DFT results

compound, space group, case, method, result, measured
RbTiSe2, C2/c, "(001) surface, 11.0 Å film", HSE03, maximum spin magnetic moment on a single atom 0.893 Bohr magnetons, -
CaPtGe, Imm2, "(100) surface, 6.5 Å film", HSE06, WF 3.7 eV, -
arsenic triselenide (As2Se3), C2/m, "titanium replacing arsenic (Ti_As) (6-fold site), 4.17% Ti", HSE06, computed maximum gap around the Fermi energy 0.957 eV, undoped As2Se3 (amorphous): optical gap 1.76 eV (Tauc plot)
Mn2ZrGe2, I4/mmm, "(100) face, 5.6 Å film", PBEsol, spin polarisation near the Fermi level -4.76 %; maximum spin magnetic moment on a single atom 2.795 Bohr magnetons, -
TaNb3Co8Al4, Pm-3m, -, PBEsol, E_f -0.5 eV atom⁻¹, -
Ti2Cr2AlC3, P63/mmc, "manganese replacing chromium (Mn_Cr), 25% Mn", PBEsol+DMFT, largest long-lived d-shell local moment in the paramagnetic state 1.563 Bohr magnetons; largest equal-time local magnetic moment of any d shell 2.373 Bohr magnetons, -
Pt2ZnGa2, -, "thin (100)-oriented layer, about 14 Å thick (on the ordered crystal's own axes), with Al for the outermost Ga", r2SCAN, mean density of states in a window of roughly ±0.2 eV centred on EF 0.291 states/eV per atom, -
Ti2Rh6B, Fm-3m, "(111) face, 18.0 Å film", HSE06, mean density of states in a window of roughly ±0.2 eV centred on EF 0.561 states/eV per atom, -